Calculated properties

At the PET-MAD-S 1.6+D3(BJ) (machine-learned potential) level, a nanosheet of ZrSe2 (remark: without LO-TO splitting) shows a top zone-centre optical mode of 257 1/cm.
At the PBE+U level, CuCr2F7 [C2/c] shows a heat of formation of -2.67 eV atom⁻¹.
According to GW (G₀W₀@PBE), cubic SrF2 [Fm-3m] (-2% biaxial strain in the (110) plane) has a theoretical lowest direct bandgap of 10.35 eV.
At the DFT (r2SCAN) level, W2Si [Ibam] shows a heat of formation of -0.14 eV atom⁻¹.